We ran LAK on r2SCAN geometries on an In atom (bonded to 4 O at 2.04 to 2.08 Å) in amorphous In-Ga-Zn-O (In:Ga:Zn = 3:2:1) (melt-quench model no. 7, without defects) (remark: such values missed their lab check, which had only other elements; a learned potential made the glass) and found that its C_Q(¹¹⁵In) is -152 MHz.
When an In atom (bonded to 5 O; to 6 O without the defect; 3.66 Å from the defect) at an O vacancy with one H 2.8 Å away (charge -1; as H on metal; the missing O was bonded to 2 In and 1 Zn; the metals nearest to the vacant site are In at 1.8 Å, Zn at 1.9 Å, In at 2.5 Å, Zn at 2.7 Å and In at 3.6 Å) in amorphous In-Zn oxide (In:Zn = 5:1) is calculated with LAK on r2SCAN geometries (remark: such values missed their lab check, which had only other elements; a learned potential made the glass; it may ionize in a larger cell; metals trap two of the electrons, and in HSE06 such forms are almost never as stable as charge +1), the C_Q(¹¹⁵In) is 294 MHz.
We ran LAK on r2SCAN geometries on an In atom (bonded to 6 O; to 7 O without the defect; 2.53 Å from the defect) at an O vacancy (charge 0; the missing O was bonded to 2 In and 2 Ga; nearest metals Ga at 1.5 Å, Ga at 1.7 Å, In at 2.5 Å, In at 2.7 Å and In at 3.6 Å) in amorphous indium gallium oxide with an atomic In:Ga ratio of 3:1 (remark: such values missed their lab check, which had only other elements; a learned potential made the glass) and found that its C_Q(¹¹⁵In) is 224 MHz.
We ran LAK on r2SCAN geometries on an In atom (bonded to 6 O; to 5 O without the defect; 3.96 Å from the defect) at interstitial H (charge -1; as H on metal; nearest metals Ga at 1.6 Å, Ga at 2.2 Å, Ga at 2.6 Å, In at 2.8 Å and Ga at 3.1 Å) in amorphous In-Ga oxide (In:Ga = 1:2) (remark: such values missed their lab check, which had only other elements; a learned potential made the glass; usually not the lowest form at this charge) and found that its C_Q(¹¹⁵In) is -242 MHz.